DFT results

We ran PBEsol ΔSCF on r2SCAN+rVV10 geometries on a Si atom (in Cl2Si; bonded to 2 Cl, and to 2 Ru of the surface) of reacted Si2Cl6 (split into Cl3Si2 (on Ru) and 3 × Cl (on Al and Ru)) on clean RuAl(110) (adsorbate coverage of 1.00 per nm²) (remark: not checked against measurements; other products may be lower) and found that its ΔBE(Si 2p3/2) vs. Si bonded to 3 Cl and Si in Si2Cl6(g) after adding Φ of the adsorbate-free surface is -3.53 eV.
When the O atom (of those within 4 Å) whose 1s level changes most at an O vacancy (charge +2) in amorphous In-Ga-Zn oxide (In:Ga:Zn = 1:2:1) is calculated with LAK with a full core hole on r2SCAN geometries (remark: such values missed their lab check; a learned potential made the glass; some sites include a lasting rearrangement of the glass), the centroid energy Ec of the O K-edge X-ray absorption spectrum (integration window 528–548 eV, 1 eV broadening, measured ZnO peak as energy calibrant, largest value for 16 sites) is 538.96 eV, the O K-edge NEXAFS centroid variability between sites (1 SD, n = 16) is 0.25 eV, the chemical shift of the O K-edge NEXAFS onset from the same atom's defect-free value, mean across 16 sites is -0.14 eV, the defect-induced shift of the O K-edge XAS onset for the same atom (lowest of 16 sites) is -0.89 eV, the chemical shift of the O K absorption edge onset relative to the same atom with no defect (top of the range over 16 sites) is 0.51 eV and the O K-edge NEXAFS onset shift scatter (1σ, N = 16 sites) is 0.37 eV.
When thermal ALD of Ni2Si on Ni-terminated δ-Ni2Si(100) (axes b < a < c) from Ni(tmeda)Cl2, then Si3H8 (doses: 10 Pa for 2 s then 100 Pa for 10 s, with 5 s purges, tmeda: tetramethylethylenediamine) is calculated with a mean-field microkinetic model on r2SCAN+rVV10//rev-vdW-DF2 (worse than guessing on published processes) (remark: this model missed its lab check; growth from the precursor alone may be false; the model has no sink for the precursor's carbon, so any that stays limits growth; some by-products' volatility is assumed; the precursor may be bound too weakly, as this method favours another spin; saturation is unsure, as dense layers rebuild the surface; unlimited, CVD-like growth from an endless supply of gas, off the film's composition, with solid C favoured; the amount may depend on the film's assumed reach), the net per-cycle Ni growth at 400 °C is 49 atoms/nm² and the net per-cycle Si growth at 400 °C is 98 atoms/nm².
We ran HSE06 on r2SCAN geometries on Sn on Al's site at the antiphase boundary on (110) in cubic AlAs [F-43m] (laterally displaced from the ideal structure, net charge +1 e (e > 0)) (remark: not checked against measurements) and found that its E_seg at the site nearest the fault plane, negative for binding is -0.715 eV.
When interstitial W in wurtzite GaN [P63mc] (charge +3, spin 1/2, about Cs symmetry, nucleus: Ga with 3 N at 1.94 to 1.95 Å, 1 W at 2.40 Å and 5 Ga at 2.48 to 2.56 Å, part of the defect, 2.4 Å from the atom with the most spin) is calculated with PBEsol on HSE06 geometries, the ⁶⁹Ga quadrupolar coupling constant CQ is -36.1 MHz and the spin density integrated over the atom's Voronoi cell is -0.010 electrons.
When an O atom (bonded to 1 In, 1 Ga and 1 Zn; 3.64 Å from the defect) at interstitial H (charge +1; as a hydroxyl; nearest metals Zn at 2.3 Å, Ga at 2.5 Å, Zn at 2.6 Å, Ga at 2.7 Å and Zn at 3.4 Å) in amorphous InGaZnO4 is calculated with HSE06 on r2SCAN geometries (remark: such values missed their lab check; a learned potential made the glass), the ¹⁷O quadrupolar coupling constant C_Q is 2.94 MHz.
We ran DFT-r2SCAN on Ru migration by the interstitial mechanism in BN [F-43m] (path: the lowest for long-range travel, charge +2) (remark: not checked against measurements) and found that its ΔP_min, lowest principal value of the transition-state elastic dipole tensor less the orientational average of the ground-state one (P > 0 for expansion) is -13.5 eV, its intermediate principal value of the saddle-point elastic dipole tensor relative to the orientation-averaged ground state (positive = expansive) is -4.2 eV and its ΔP_max, largest principal elastic dipole of the transition state after subtracting the orientation-averaged ground-state dipole (positive for dilatation of the crystal) is 6.1 eV.
When a Ga atom (bonded to 5 O; 2.41 Å from the defect) at interstitial H (charge -1; as a hydroxyl; nearest metals Ga at 2.4 Å, Ga at 2.7 Å, In at 2.7 Å, Ga at 2.8 Å and Ga at 3.1 Å) in In-Ga-Zn oxide (amorphous, 2:1:1 metal atomic ratio) is calculated with HSE06 on r2SCAN geometries (remark: such values missed their lab check; a learned potential made the glass; the structure isn't a minimum in HSE06; it may ionize in a larger cell; metals trap two of the electrons, and in HSE06 such forms are almost never as stable as charge +1), the ⁷¹Ga QCC (C_Q) is -6.6 MHz.
We ran r2SCAN with half a core hole on an O atom (neighbours Ga at 1.83 Å (which has 4 O), Ga at 1.83 Å (4 O), Ga at 2.02 Å (6 O)) in amorphous Ga2O3 (defect-free, quenched sample 1, 1 eV broadening, energy scale calibrated to ZnO's measured peak) (remark: not checked against measurements; a learned potential made the glass) and found that its σ_peak (O K-edge absorption, 1st of 3 peaks) is 1.06 Mb, its X-ray absorption cross-section σ at the 2nd of 3 O K-edge peaks is 1.20 Mb and its O K-edge absorption cross section at the 3rd of 3 peaks is 0.51 Mb.
When the reaction [C2H3O2]* + MoF6 → F* + [C2H3O2]MoF5* at a full inhibitor layer of acetic acid (bound by AcOH + OH* → C2H3O2* + H2O; 5.4 per nm²), less one molecule per cell, on a-Al2O3 (7.2 OH/nm²) (1.11 nm² supercell) is calculated with r2SCAN+rVV10 (remark: not checked against measurements; one patch of a glass that a learned potential made; the reference layer relaxed to a lower form; the slab has a lower form), the E(adsorbed products) − E(separated reactants) is 0.06 eV.
When the gas-phase reaction SnH3(iPr) → SnH4 + propene is calculated with ωB97M(2)//PBE0-D3(BJ) (remark: not checked against measurements), the ΔH_rxn at 298 K is 91.9 kJ mol⁻¹.
We ran DFT-r2SCAN on fluorine interstitial defect in a-In-Ga-O, In/Ga = 3/1 (site of a threefold-coordinated fluoride anion at charge -1, F bound to Ga at 2.02 Å and In at 2.39 and 2.44 Å, EF at the bottom of the conduction band, with respect to ½F2) (remark: a learned potential made the glass; not checked against measurements; one site in one model) and found that its defect formation energy E^f[X^q] for q = -1 is -2.52 eV.
When the gas-phase reaction ZnCl(OEt) → ZnHCl + MeCHO is calculated with transition-state theory on r2SCAN-D4//PBE0-D3(BJ) (remark: not checked against measurements), the log10 k_uni (s⁻¹) in the high-pressure limit at 200 °C is -1.7, the log10 k_uni (s⁻¹) in the high-pressure limit at 300 °C is 0.9 and the log10 k_uni (s⁻¹) in the high-pressure limit at 400 °C is 2.7.
When an O atom (bonded to 3 In and 1 Zn; 3.27 Å from the defect) at interstitial H (charge +1; as a hydroxyl; nearest metals Zn at 2.4 Å, In at 2.5 Å, Zn at 2.5 Å, In at 2.6 Å and In at 2.6 Å) in amorphous In-Ga-Zn oxide (In:Ga:Zn = 4:2:3) is calculated with LAK on r2SCAN geometries (remark: such values missed their lab check; a learned potential made the glass), the ¹⁷O quadrupolar coupling constant C_Q is 2.51 MHz.
We ran PBEsol on HSE06 geometries on a nearest-neighbor Al(Si)–V(N) pair in β-Si3N4 [P63/m] (charge -1, spin 1/2, on the N site with 3 Si at a mean 1.73 Å, about Cs symmetry, nucleus: Al with 3 N at 1.87 to 1.89 Å, part of the defect, 2.72 Å from the atom with the most spin) and found that its ²⁷Al quadrupolar coupling constant is 3.19 MHz and its spin density integrated over the atom's Voronoi cell is 0.092 electrons.
When C(i) migration in cubic RhAl [Pm-3m] is calculated with r2SCAN + harmonic transition-state theory (remark: not checked against measurements), the log10 diffusivity (m²/s, T = 100 °C) is -12.1, the log10 diffusivity (m²/s, T = 400 °C) is -9.6, the log10 diffusivity (m²/s, T = 800 °C) is -8.3, the activation energy for diffusion from the Arrhenius slope at 400 °C is 0.43 eV and the common logarithm of the diffusion frequency factor D₀ in m²/s at 400 °C is -6.3.